Computed values

compound & space group & system & experimental value & functional & remark & result \\
\hline
Pd3PtTe4 & - & (10-10)-oriented film, about 7 Å thick, with S for the outermost Te & - & PBEsol & - & ⟨d_NN⟩ 2.604 Å; geometric thickness (center to center of the outermost atoms) 4.855 Å; substituent–host nearest-neighbor distance in the film 2.517 Å \\
γ-gallium(II) selenide & - & 2D slab, 3 layers & GaSe (phase not stated): electron affinity 3.35 eV & HSE06@PBE & - & electron affinity (EA) 3.59 eV \\
ThS & Fm-3m & - & - & r2SCAN+SOC & doubtful & mean Fermi velocity ⟨v_F⟩ 5.273 10⁵ m/s \\
VSSe & P3m1, #156 & 2D slab, 3 layers & - & PBE+D3(BJ) & - & work function φ 4.91 eV \\
Hf2TiC3 & Immm & (010) surface, 4.5 Å film & - & PBEsol & doubtful: the k-mesh, or the interpolation on it, may be too coarse & density of states within about 0.2 eV of the Fermi energy 0.131 states/eV per atom \\
B2Al3P4As & R3m & - & - & r2SCAN+D3(BJ) & - & theoretical largest spacing between adjacent energy levels near the Fermi level 0.753 eV; theoretical energy of the lowest unoccupied state relative to the highest occupied state 0.753 eV \\
(100)-oriented In2GaP3 surface & I-4m2, #119 & 10.1 Å film & - & PBEsol & - & surface energy per unit area 0.73 J/m^2 \\
(100)-oriented BiSbSe3 surface & Pnma, #62 & 5.8 Å film & - & HSE06 & - & E_vac − E_VBM 5.81 eV \\
FeAl2B6 & C2/m, #12 & - & - & PBEsol & - & density of states within about 0.4 eV of the Fermi energy 0.260 states/eV per atom; spin polarization near the Fermi level -19.94 %; highest spin moment of any atom 1.984 μ_B \\
Ni9Al2Ge & P-3m1, #164 & - & - & SevenNet-l3i5 (machine-learned potential) & - & compression modulus 197 GPa \\
MnFeP2S6 & C2 & sheet, 1 layer & - & rev-vdW-DF2 & - & density of states within about 0.2 eV of the Fermi energy 0.743 states/eV per atom; spin polarization near the Fermi level -4.65 %; highest spin moment of any atom 3.961 μ_B \\
Sn2Si6GeC7 & Imm2, #44 & - & - & MACE-MPA-0 (machine-learned potential) & - & mean atomic volume 13.2 Å³ per atom \\